DFT results

According to HSE, monoclinic PbGaF₅ (C2/c) has a calculated minimum direct band gap of 6.007 eV and a median photon energy of the optical transitions of 10.55 eV.
According to GGA-PBEsol, tetragonal MnFePdNi₉ (P4mm) has a V/N of 11.0 Å^3/atom.
According to mBEEF, cubic ScCu₂Zn (Fm3̄m) has a mean density of states in a window of roughly ±0.2 eV centred on EF of 0.572 states/eV per atom and an average vF of 5.393 10⁵ m/s.
At the M06-2X level, rhombohedral CS₁₄ (R3̄m) (+1.5% biaxial strain in the (0001) plane) shows a calculated minimum direct band gap of 6.097 eV.
According to r²SCAN, BaSrTi2O6 (P4/mmm) (+0.8% biaxial strain in the (001) plane) has an out-of-plane strain ε⊥ for the (001) orientation of -0.519 %.
According to PET-MAD-S 1.6 (machine-learned potential), tetragonal LaAgSbF (P4/nmm) has a C44 of 37.38 GPa, a ν_VRH of 0.331, a longitudinal sound velocity vl (polycrystalline) of 3.864 km s⁻¹, a transverse wave speed cT in a polycrystalline solid of 1.944 km s⁻¹ and a θD^el of 233.5 K.
According to HSE06+D3, CO₂ phase III (at 6 GPa) has a calculated band gap of 8.40 eV.
According to HSE, tetragonal PdCuSb₄ (P4/mmm) has a calculated band gap of 0.00 eV.